Simulation summary

GGA-PBE predicts that TaZrN (P4/nmm) has a density of states within about 0.2 eV of the Fermi energy of 0.663 states/eV per atom. PBE+rVV10L gives a film, in (001) orientation, of titanium disilicide (TiSi<sub>2</sub>) (approximately 7 Å thick) a density of states within about 0.2 eV of the Fermi energy of 0.453 states/eV per atom. r²SCAN gives the (100) surface of Pd<sub>2</sub>GeSi (Pmn2<sub>1</sub>, #31) (film 7.0 angstroms in thickness) a density of states within about 0.2 eV of the Fermi energy of 0.338 states/eV per atom. optB88-vdW gives hafnium zirconium carbide (Hf<sub>2</sub>ZrC<sub>3</sub>) (P-3m1, #164) a density of states within about 0.2 eV of the Fermi energy of 0.136 states/eV per atom.